We ran HSE06 on a 2D sheet of CdMnCl₄ (P2/m) (1 layer thick) and found that its calculated band gap E_g is 4.59 eV. When Ti₃Co₃Si₂Ge (P-6) is calculated with PBE, the volume is 13.2 Å^3/atom.